Simulation summary

When the (111) surface of W [Im-3m] (6.4 Å film) is calculated with DFT (PBEsol), the average nearest-neighbour interatomic distance is 2.619 Å, the film thickness measured between the outermost atomic centers is 5.059 Å and the minimum atomic pair distance r_min is 2.530 Å.
When a Ca dopant on a Li site in tetragonal CoSr2LiN2 [P42/mnm] (substituted fraction x = 1/4) is calculated with DFT (PBE), the a-axis length is 5.503 Å, the lattice constant c is 7.320 Å, the average bond length at the dopant site (2 nearest neighbors) is 2.239 Å and the relative change in volume per atom is 3.543 %.
When a W dopant on a Hf site in rock salt HfN [Fm-3m] (dopant: W, 25%) is calculated with RPBE, the DOS within ~0.4 eV of EF is 0.384 states/eV per atom.
When a Sn dopant on a Sb site (7-fold site) in Ir3Ge7-type Mo3Sb7 (dopant: Sn, 7.14%) is calculated with DFT-LDA, the DOS within ~0.4 eV of EF is 0.890 states/eV per atom.
When orthorhombic NiGe(010) surface (thickness t = 3.4 Å) is calculated with DFT-LDA, the surface energy γ is 1.61 J m-2.
When a neutral Ta vacancy in orthorhombic TaCrO4 [Cmmm] (supercell of 24 atoms) is calculated with DFT (PBEsol), the mean outward relaxation of the nearest neighbours around the defect is 0.206 Å and the greatest distance moved by any host atom is 0.250 Å.
We ran DFT (PBE) on the (11-20) surface of GeSi2 [P3m1] (7.8 Å film, hydrogen-capped) and found that its calculated Eg (direct) is 1.221 eV.
We ran revPBE on a Sn dopant on a Sb site in cubic InAl3Sb4 [P-43m] (substituted fraction x = 1/16) (remark: doubtful: it includes the strain energy of another functional's geometry) and found that its energy of substitution is 1.05 eV.
When A15 AlNb3 is calculated with PET-OMat-S (machine-learned potential), the speed of sound (longitudinal, polycrystalline) is 5.054 km/s, the aggregate shear-wave velocity VS is 2.031 km/s and the Debye temperature from elastic wave velocities is 262.8 K. In experiments on it, the longitudinal speed of sound is 5.76 km/s (polycrystal, 300 K) and the Debye temperature is 280 K (calorimetric).
We ran RPBE on orthorhombic Nb3TaO8(010) surface [Cmmm] (thickness t = 7.0 Å) (remark: doubtful: it includes the strain energy of another functional's geometry) and found that its surface energy γ is 0.77 J m-2.
When monoclinic InAl5N6(010) surface [C2/m] (thickness t = 8.9 Å) is calculated with PET-OMat-S (machine-learned potential), the surface energy γ is 3.03 J m-2.
When a nanosheet of WMo3Te8 is calculated with HSE06 hybrid DFT (remark: doubtful: the step to a band edge, which was taken from another method's bands, may not hold here), the calculated energy gap is 1.70 eV.
When Te substituting for As in Al2AsSb [P-4m2] (1 in 8) is calculated with r2SCAN meta-GGA (remark: doubtful: it includes the strain energy of another functional's geometry), the energy of substitution is 1.21 eV.
We ran r2SCAN meta-GGA on rhombohedral InScN2(11-20) surface [R-3m] (thickness t = 9.9 Å) (remark: doubtful: it includes the strain energy of another functional's geometry) and found that its surface energy γ is 2.25 J m-2.
We ran DFT (PBEsol) on O substituting for N (next to 3 Ge) in Ge3Si3N8 [R3] (1 in 16) and found that its a-axis length is 9.435 Å, its lattice constant c is 5.767 Å, its average bond length at the dopant site (3 nearest neighbors) is 1.885 Å and its relative change in volume per atom is 1.529 %.
When triclinic Sn2SiGeO8 [P1] is calculated with SevenNet-0 (machine-learned potential), the shear modulus (VRH average) is 14.17 GPa, the Young's modulus (Voigt–Reuss–Hill average) is 35.09 GPa, the maximum zone-centre phonon frequency ω_max of the modelled cell is 1007 cm-1, the E_mix (ref. SnSiO4 and SnGeO4, both C2) is 5.178 meV/atom, the Poisson's ratio (Voigt–Reuss–Hill average) is 0.238 and the speed of sound (longitudinal, polycrystalline) is 3.469 km/s.
When a (111) film of Nb (about 10 Å thick, with Ti for the outermost Nb) is calculated with DFT (PBE), the work function Φ is 3.53 eV.
When hexagonal Nb2CN(11-20) surface [P-6m2] (thickness t = 7.4 Å) is calculated with PET-OMAD-S (machine-learned potential), the surface energy γ is 2.74 J m-2.
When orthorhombic Ga5InPSb5 [Pmm2] is calculated with SevenNet-l3i5 (machine-learned potential), the enthalpy of formation is -0.14 eV atom⁻¹.
We ran vdW-DF-C09 on a nanosheet of orthorhombic MoO3 (1L nanosheet) and found that its enthalpy of formation is -2.01 eV atom⁻¹.
We ran DFT (PBEsol) on a neutral Pb vacancy in PbSi2C3 [P63mc] (36-atom cell, from the pure elements) (remark: doubtful) and found that its formation energy E_f is -0.27 eV.
When CsCl-type TiCo(110) surface (thickness t = 12.7 Å) is calculated with DFT (PBEsol), the work function Φ is 4.18 eV.
We ran DFT (PBE) on a Ti dopant on a Fe site in rhombohedral FeBiO3 (substituted fraction x = 1/6) and found that its a-axis length is 5.645 Å, its lattice constant c is 14.07 Å, its average bond length at the dopant site (6 nearest neighbors) is 2.013 Å and its relative change in volume per atom is 0.842 %.
We ran DFT (PBEsol) on monoclinic GaInAl2P4 [Pm] and found that its volume is 21.5 A^3/atom.
We ran optB88-vdW on a neutral O vacancy (site 4 of 8) in monoclinic Ti3GeO8 [Cm] (36-atom cell, μi = μi(pure element)) (remark: doubtful: it includes the strain energy of another functional's geometry) and found that its formation energy E_f is 4.29 eV.
When monoclinic Pd2NiCo [P2/m] is calculated with DFT (PBEsol), the DOS within ~0.4 eV of EF is 1.320 states/eV per atom, the spin polarisation in the vicinity of the Fermi level is -67.79 %, the maximum atom-resolved spin moment is 1.943 μ_B and the E_mix (ref. CoPd and NiPd, both R-3m) is 2.199 meV/atom.
When orthorhombic SnSiO4 [Pmn21] is calculated with DFT (PBEsol) (remark: doubtful: it includes the strain energy of another functional's geometry), the enthalpy of formation is -1.99 eV atom⁻¹.
We ran DFT (PBEsol) on Mg10CdPb [P-62m] and found that its a-axis length is 5.512 Å, its lattice constant c is 10.28 Å, its mass density is 3.456 g/cm^3, its average nearest-neighbour interatomic distance is 3.125 Å and its minimum atomic pair distance r_min is 3.106 Å.
We ran r2SCAN meta-GGA on an O dopant on a N site (next to 1 Hf, 3 Nb and 2 Ta) in monoclinic Nb4TaHfN6 [Pm] (substituted fraction x = 1/12) and found that its DOS within ~0.4 eV of EF is 0.234 states/eV per atom.
When a neutral Ti vacancy (site 1 of 2) in tetragonal Pt2Ti2GeSi [P-4m2] (in-plane strain: -0.75% biaxial, plane: (001), cell size: 48 atoms, μi = μi(pure element)) is calculated with SevenNet-0 (machine-learned potential), the formation energy E_f is 1.90 eV.
We ran DFT (PBE) on monoclinic Sn3TiMg2O10 [Cm] (remark: doubtful: it includes the strain energy of another functional's geometry) and found that its E_mix (ref. MgTi2O5 and MgSn2O5, both Cmcm) is 20.93 meV/atom.
We ran DFT (PBE) on a neutral C vacancy (next to 4 Ta and 2 V) in VTaC2 [P4/mmm] (32-atom cell) and found that its DOS within ~0.4 eV of EF is 0.526 states/eV per atom.